Calculated properties

Tb₃CuGeSe₇ (P6₃) by r²SCAN → VB1–VB2 splitting 0.00 eV